DFT results

Calculations on Ca₄MgIr₂ICl (I4/mcm) with DFT (PBEsol) yield an energy of formation of -0.9 eV/atom.
Calculations on Sc₃BiAs (Pnma) with DFT (r2SCAN) yield an energy of formation of -1.0 eV/atom.
Calculations on Sc9Ge11 (Pmmn) with DFT (r2SCAN) yield an energy of formation of -0.8 eV/atom.
With DFT (r2SCAN), we obtain for CsBaBiTeO6 (F-43m) an energy of formation of -1.7 eV/atom.
With DFT (r2SCAN), we obtain for Sr₄Ir₆O₁₉ (I23) an energy of formation of -1.6 eV/atom.
Calculations on VAl4 (P21/m) with DFT (r2SCAN) yield an energy of formation of -0.2 eV/atom.
Calculations on CsGaSe₂ (C2/c) with DFT (r2SCAN) yield an energy of formation of -1.2 eV/atom.
With DFT (r2SCAN), we obtain for Pt₂AgP (Cmcm) an energy of formation of -0.2 eV/atom.
Calculations on Be₂SnSiN₄ (Pc) with DFT (r2SCAN) yield an energy of formation of -0.9 eV/atom.
With DFT (r2SCAN), we obtain for LaIr₂Zn₂ (P4/mmm) an energy of formation of -0.6 eV/atom.
Calculations on TlPdSe₂ (Cmcm) with DFT (r2SCAN) yield an energy of formation of -0.3 eV/atom.
With r2SCANh, we obtain for SrCu₂SiSe₄ (P2₁2₁2) an energy of formation of -0.9 eV/atom.